First-principles data

When Co6W7(10-11) surface (R-3m) (12.2 Å film) is calculated with MACE-MPA-0 (machine-learned potential), the γ_surf is 3.10 J/m².
We ran PBEsol on the (110) facet of LuPo (lutetium polonide) (Fm-3m) (8.7 Å film) and found that its work function is 3.54 eV.
We ran r2SCAN on a neutral Ba vacancy in BaAgI3 (C2/m) (30-atom cell, from the pure elements) (remark: doubtful: it includes the strain energy of another functional's geometry) and found that its ΔEf is 7.10 eV.
When the neutral point defect V(Ni) in NiTa3 (Pm-3n) (32-atom cell) is calculated with HSE06, the mean density of states in a window of roughly ±0.4 eV centred on EF is 0.749 states/eV per atom.
We ran rVV10 on Hf2VSnSe8 (P2/m) (remark: not the ground state) and found that its lowest ω_opt(Γ) (< 0 if imaginary) is -108.8 cm-1.
We ran TM on PbBa4At4(110) surface (C2/m) (9.6 Å film) and found that its electron affinity is 2.45 eV.
When the point defect Pb(Hf) in HfGeO4 (hafnium germanate) (C2/c) (1 in 4) is calculated with HSE06, the energy of substitution is 9.49 eV.
When Mo2V3(11-20) surface (R-3m) (6.3 Å film) is calculated with LDA (remark: doubtful: it includes the strain energy of another functional's geometry), the γ_surf is 3.34 J/m².